Calculated properties

formula; space group; method; remark; net spin moment [μB per atom]
AcSb (actinium antimonide); Fm-3m, #225; r2SCAN+rVV10; -; 0.00
SiI2Br; Pnma; r2SCAN+rVV10; -; 0.00
Li5Fe7O12 (lithium iron oxide); P2/m, #10; r2SCAN+U; -; 1.04
Na5IO6; C2/m; DFT-r2SCAN; -; 0.00
Mg6Se5S; C2/m, #12; r2SCAN+rVV10; -; 0.00
FeB-type YNi; Pnma; DFT-r2SCAN; -; 0.00
LaCoSb2; P4/nmm; DFT-r2SCAN; -; 0.00
epsilon-copper(I) antimonide; -; DFT-r2SCAN; -; 0.00
Ba-Ca-Sn compound BaCaSn; Pnma, #62; DFT-HSE06; -; 0.00
Zr3Ge2 (zirconium germanide); P4/mbm, #127; DFT-r2SCAN; -; 0.00
LaAsP4; P21/m; r2SCAN+D4; -; 0.00
Cd2SnSiP4; I-4; r2SCAN+rVV10; -; 0.00
Tm-In compound Tm2In3; Fdd2, #43; DFT-r2SCAN; 4f moments left out; 0.00
Mg6Ni16As7 (magnesium nickel arsenide); Fm-3m, #225; DFT-r2SCAN; -; 0.00
LaMo2O6 (lanthanum molybdenum oxide); P21, #4; r2SCAN+U; -; 0.00
Na3InF6 (sodium hexafluoroindate); P21/c, #14; DFT-r2SCAN; -; 0.00
Li-Pt-Al compound LiPtAl2; Fm-3m, #225; DFT-PBEsol; -; 0.00
Lu-Ni-Sn compound Lu6Ni2Sn; Immm, #71; DFT-r2SCAN; -; 0.00
Fe-Co-Ga compound Fe5CoGa2; P-4m2, #115; revTPSS; the magnetic order is undecided; 1.45
Sr3Ga2O6; P-1; DFT-r2SCAN; -; 0.00
LaCdAl; C2/m; DFT-r2SCAN; -; 0.00
La3YMn4Si4 (lanthanum yttrium manganese silicide); P4mm, #99; DFT-r2SCAN; -; 0.00
HfMoSb4 (hafnium molybdenum antimonide); Cm, #8; PBE0; -; 0.00
HfMnGe; Pnma; DFT-r2SCAN; -; 0.00
fluorite-type uranium dinitride; -; DFT-r2SCAN; -; 0.00
CuVSb2S6; P1; r2SCAN+rVV10; -; 0.00
TiSe (titanium(II) selenide); Pnma, #62; r2SCAN+rVV10; -; 0.00
Sc3P2 (scandium phosphide); Pnma, #62; DFT-r2SCAN; the magnetic order is undecided; 0.17
theta-dinickel silicide; -; DFT-r2SCAN; -; 0.00
La-Rh-Hg compound LaRhHg; P-62m, #189; DFT-r2SCAN; -; 0.00
beta-magnesium molybdate; C2/m, #12; r2SCAN+U; -; 0.00
orthorhombic silicon monophosphide; -; r2SCAN+rVV10; -; 0.00